Calculated properties

Within LAK on r2SCAN geometries, an O atom (bonded to 3 In and 1 Ga; to 2 In and 1 Ga without the defect; 2.91 Å from the defect) at an O vacancy holding one H (charge +1; as H on metal; the missing O was bonded to 1 In and 2 Ga; nearest metals In at 1.6 Å, Ga at 1.9 Å, Ga at 3.2 Å, In at 3.2 Å and Ga at 3.3 Å) in amorphous In-Ga oxide (In:Ga = 2:1) (remark: such values missed their lab check; a learned potential made the glass; includes a lasting rearrangement of the glass) is found to have an oxygen-17 quadrupolar coupling C_Q of 2.19 MHz. An O atom (bonded to 1 In and 2 Ga at 1.83 to 2.21 Å) in amorphous oxide with a metal composition of In:Ga:Zn = 1:2:1 (pristine, quenched model 5) was studied in DFT (r2SCAN) (remark: such values missed their lab check; a learned potential made the glass), where its oxygen-17 quadrupolar coupling C_Q equals 4.48 MHz and its asymmetry η_Q of the quadrupole coupling tensor equals 0.31. Within HSE06 on r2SCAN geometries, an O atom (bonded to 2 In, 1 Ga and 1 Zn at 1.84 to 2.33 Å) in amorphous oxide with a metal composition of In:Ga:Zn = 5:1:6 (pristine, quenched model 5) (remark: such values missed their lab check; a learned potential made the glass) is found to have an oxygen-17 quadrupolar coupling C_Q of 3.99 MHz. An O atom (bonded to 3 In and 1 Zn; 3.85 Å from the defect) at an O vacancy with one H 4.6 Å away (charge +1; as H on metal; the missing O was bonded to 1 In and 3 Zn; the metals nearest to the vacant site are Zn at 1.9 Å, Zn at 2.3 Å, In at 2.6 Å, Zn at 2.9 Å and Ga at 3.2 Å) in amorphous InGaZnO4 (cooled at 270 K/ps) was studied in DFT (r2SCAN) (remark: such values missed their lab check; a learned potential made the glass; includes a lasting rearrangement of the glass), where its oxygen-17 quadrupolar coupling C_Q equals 1.54 MHz and its asymmetry η_Q of the quadrupole coupling tensor equals 0.38. An O atom (bonded to 2 In and 1 Ga; 3.97 Å from the defect) at an O vacancy (charge +2; the missing O was bonded to 1 In and 2 Ga; nearest metals Ga at 1.8 Å, In at 1.9 Å, Ga at 2.9 Å, Ga at 3.2 Å and In at 3.7 Å) in a-In-Ga-O (cation ratio In:Ga = 1:1) was studied in DFT (r2SCAN) (remark: such values missed their lab check; a learned potential made the glass), where its oxygen-17 quadrupolar coupling C_Q equals 4.57 MHz and its asymmetry η_Q of the quadrupole coupling tensor equals 0.48. Within LAK on r2SCAN geometries, an O atom (bonded to 4 In; 2.97 Å from the defect) at interstitial H (charge +1; as a hydroxyl; nearest metals Ga at 2.7 Å, Ga at 2.7 Å, In at 2.8 Å, In at 2.8 Å and In at 3.0 Å) in amorphous oxide with a metal composition of In:Ga:Zn = 4:1:1 (remark: such values missed their lab check; a learned potential made the glass) is found to have an oxygen-17 quadrupolar coupling C_Q of -1.60 MHz. An O atom (bonded to 3 Ga; 2.82 Å from the defect) at an O vacancy (charge +2; the missing O was bonded to 1 In and 2 Ga; nearest metals In at 1.9 Å, Ga at 2.0 Å, Ga at 2.6 Å, Ga at 2.7 Å and In at 3.3 Å) in amorphous In-Ga oxide (In:Ga = 1:5) was studied in LAK on r2SCAN geometries (remark: such values missed their lab check; a learned potential made the glass; includes a lasting rearrangement of the glass), where its oxygen-17 quadrupolar coupling C_Q equals 5.09 MHz. An O atom (bonded to 1 In and 3 Zn; 3.92 Å from the defect) at interstitial H (charge -1; as a hydroxyl; nearest metals Zn at 2.6 Å, In at 2.6 Å, Ga at 2.6 Å, Zn at 2.6 Å and Ga at 2.7 Å) in amorphous oxide with a metal composition of In:Ga:Zn = 5:1:3 was studied in LAK on r2SCAN geometries (remark: such values missed their lab check; a learned potential made the glass; it may ionize in a larger cell; metals trap two of the electrons, and in HSE06 such forms are almost never as stable as charge +1; includes a lasting rearrangement of the glass), where its oxygen-17 quadrupolar coupling C_Q equals 2.92 MHz. An O atom (bonded to 4 In; 3.57 Å from the defect) at an O vacancy holding one H (charge +1; as H on metal; the missing O was bonded to 4 In; nearest metals In at 2.0 Å, In at 2.3 Å, In at 2.4 Å, In at 2.8 Å and In at 4.0 Å) in amorphous-phase In₂O₃ was studied in HSE06 on r2SCAN geometries (remark: such values missed their lab check; a learned potential made the glass), where its oxygen-17 quadrupolar coupling C_Q equals -2.85 MHz. An O atom (bonded to 2 Ga and 1 Zn; 3.60 Å from the defect) at interstitial H (charge -1; as a hydroxyl; nearest metals Ga at 2.4 Å, Zn at 2.4 Å, Zn at 2.5 Å, Ga at 3.0 Å and Ga at 3.4 Å) in amorphous Ga-Zn oxide (Ga:Zn = 2:1) was studied in DFT (r2SCAN) (remark: such values missed their lab check; a learned potential made the glass; metals trap two of the electrons; includes a lasting rearrangement of the glass; the sign means little, as η is near 1), where its oxygen-17 quadrupolar coupling C_Q equals -4.50 MHz and its asymmetry η_Q of the quadrupole coupling tensor equals 0.96. An O atom (bonded to 4 Zn; 3.18 Å from the defect) at interstitial H (charge -1; as H on metal; nearest metals Zn at 1.7 Å, Zn at 1.7 Å, Zn at 1.9 Å, Zn at 3.1 Å and Zn at 3.2 Å) in amorphous In-Zn oxide (In:Zn = 1:5) was studied in DFT (r2SCAN) (remark: such values missed their lab check; a learned potential made the glass; usually not the lowest form at this charge; the sign means little, as η is near 1), where its oxygen-17 quadrupolar coupling C_Q equals -3.04 MHz and its asymmetry η_Q of the quadrupole coupling tensor equals 0.97. Within LAK on r2SCAN geometries, an O atom (bonded to 2 In and 2 Zn; 3.07 Å from the defect) at an O vacancy holding one H (charge -1; as H on metal; the missing O was bonded to 1 Ga and 3 Zn; nearest metals Zn at 1.7 Å, Ga at 2.1 Å, Zn at 2.5 Å, Zn at 2.8 Å and In at 2.8 Å) in amorphous oxide with a metal composition of In:Ga:Zn = 2:1:2 (remark: such values missed their lab check; a learned potential made the glass; it may ionize in a larger cell; metals trap two of the electrons, and in HSE06 such forms are almost never as stable as charge +1) is found to have an oxygen-17 quadrupolar coupling C_Q of 3.45 MHz. Within LAK on r2SCAN geometries, an O atom (bonded to 1 In and 2 Ga; 2.64 Å from the defect) at an O vacancy holding one H (charge -1; as H on metal; the missing O was bonded to 1 In, 1 Ga and 2 Zn; nearest metals Ga at 2.0 Å, Zn at 2.1 Å, Zn at 2.1 Å, In at 2.5 Å and Ga at 3.3 Å) in amorphous oxide with a metal composition of In:Ga:Zn = 3:1:2 (remark: such values missed their lab check; a learned potential made the glass; it may ionize in a larger cell; metals trap two of the electrons, and in HSE06 such forms are almost never as stable as charge +1) is found to have an oxygen-17 quadrupolar coupling C_Q of 4.27 MHz. Within HSE06 on r2SCAN geometries, an O atom (bonded to 1 In, 2 Ga and 1 Zn; 3.43 Å from the defect) at an O vacancy (charge +2; the missing O was bonded to 2 Ga and 2 Zn; nearest metals Zn at 2.1 Å, Ga at 2.5 Å, Zn at 2.5 Å, Ga at 3.3 Å and Ga at 3.3 Å) in amorphous oxide with a metal composition of In:Ga:Zn = 1:3:6 (remark: such values missed their lab check; a learned potential made the glass; includes a lasting rearrangement of the glass) is found to have an oxygen-17 quadrupolar coupling C_Q of -1.48 MHz. An O atom (bonded to 3 In and 1 Zn; 2.74 Å from the defect) at an O vacancy holding one H (charge +1; as H on metal; the missing O was bonded to 3 In; nearest metals In at 1.9 Å, In at 2.0 Å, In at 2.1 Å, In at 3.6 Å and In at 3.7 Å) in a-In-Zn-O (cation ratio In:Zn = 5:1) was studied in DFT (r2SCAN) (remark: such values missed their lab check; a learned potential made the glass; the sign means little, as η is near 1), where its oxygen-17 quadrupolar coupling C_Q equals 3.05 MHz and its asymmetry η_Q of the quadrupole coupling tensor equals 0.97. Within HSE06 on r2SCAN geometries, an O atom (bonded to 2 In and 1 Ga at 1.80 to 2.16 Å) in amorphous In-Ga-Zn oxide (In:Ga:Zn = 3:2:1) (defect-free, quenched sample 6) (remark: such values missed their lab check; a learned potential made the glass) is found to have an oxygen-17 quadrupolar coupling C_Q of 5.40 MHz. An O atom (bonded to 4 In at 2.10 to 2.27 Å) in a-In-Ga-O (cation ratio In:Ga = 3:1) (pristine, quenched model 8) was studied in HSE06 on r2SCAN geometries (remark: such values missed their lab check; a learned potential made the glass), where its oxygen-17 quadrupolar coupling C_Q equals 2.20 MHz. Within LAK on r2SCAN geometries, an O atom (bonded to 1 Ga and 2 Zn; 3.11 Å from the defect) at an O vacancy (charge 0; the missing O was bonded to 3 Ga; nearest metals Ga at 1.5 Å, Ga at 1.7 Å, Ga at 2.9 Å, Ga at 3.0 Å and Zn at 3.5 Å) in a-Ga-Zn-O (cation ratio Ga:Zn = 5:1) (remark: such values missed their lab check; a learned potential made the glass; the sign means little, as η is near 1) is found to have an oxygen-17 quadrupolar coupling C_Q of -5.09 MHz. An O atom (bonded to 3 Ga at 1.82 to 1.97 Å) in amorphous oxide with a metal composition of In:Ga:Zn = 1:4:1 (pristine, quenched model 5) was studied in HSE06 on r2SCAN geometries (remark: such values missed their lab check; a learned potential made the glass), where its oxygen-17 quadrupolar coupling C_Q equals 5.90 MHz. Within HSE06 on r2SCAN geometries, an O atom (bonded to 2 Ga and 1 Zn; 3.66 Å from the defect) at an O vacancy holding two H (charge +2; as one H on metal and a hydroxyl; the missing O was bonded to 2 Ga and 2 Zn; nearest metals Zn at 1.5 Å, Ga at 1.9 Å, Zn at 2.2 Å, Ga at 2.3 Å and Ga at 3.3 Å) in amorphous In-Ga-Zn oxide (In:Ga:Zn = 1:3:2) (remark: such values missed their lab check; a learned potential made the glass) is found to have an oxygen-17 quadrupolar coupling C_Q of 4.70 MHz. Within HSE06 on r2SCAN geometries, an O atom (bonded to 1 In and 3 Zn; 2.63 Å from the defect) at an O vacancy with one H 2.9 Å away (charge -1; as H on metal; the missing O was bonded to 4 Zn; the metals nearest to the vacant site are Zn at 1.5 Å, Zn at 1.6 Å, Zn at 1.8 Å, Zn at 2.3 Å and Zn at 3.2 Å) in a-In-Zn-O (cation ratio In:Zn = 1:2) (remark: such values missed their lab check; a learned potential made the glass; it may ionize in a larger cell; metals trap two of the electrons, and in HSE06 such forms are almost never as stable as charge +1) is found to have an oxygen-17 quadrupolar coupling C_Q of -4.35 MHz. Within LAK on r2SCAN geometries, an O atom (bonded to 1 Ga and 2 Zn; 2.71 Å from the defect) at an O vacancy holding one H (charge -1; as H on metal; the missing O was bonded to 4 Zn; nearest metals Zn at 1.8 Å, Zn at 1.8 Å, Zn at 2.0 Å, Zn at 2.2 Å and Ga at 3.1 Å) in amorphous Ga-Zn oxide (Ga:Zn = 1:2) (remark: such values missed their lab check; a learned potential made the glass; it may ionize in a larger cell; metals trap two of the electrons, and in HSE06 such forms are almost never as stable as charge +1; the sign means little, as η is near 1) is found to have an oxygen-17 quadrupolar coupling C_Q of 4.53 MHz. Within LAK on r2SCAN geometries, an O atom (bonded to 3 In and 1 Zn; 2.77 Å from the defect) at an O vacancy with one H 3.1 Å away (charge -1; as H on metal; the missing O was bonded to 4 In; the metals nearest to the vacant site are In at 1.7 Å, In at 1.9 Å, In at 2.2 Å, In at 3.1 Å and In at 3.7 Å) in amorphous In-Ga-Zn oxide (In:Ga:Zn = 10:1:1) (remark: such values missed their lab check; a learned potential made the glass; it may ionize in a larger cell; metals trap two of the electrons, and in HSE06 such forms are almost never as stable as charge +1) is found to have an oxygen-17 quadrupolar coupling C_Q of -2.35 MHz. An O atom (bonded to 1 Ga and 2 Zn at 1.88 to 1.96 Å) in amorphous Ga-Zn oxide (Ga:Zn = 1:1) (defect-free, quenched sample 4) was studied in DFT (r2SCAN) (remark: such values missed their lab check; a learned potential made the glass), where its oxygen-17 quadrupolar coupling C_Q equals 4.57 MHz and its asymmetry η_Q of the quadrupole coupling tensor equals 0.12.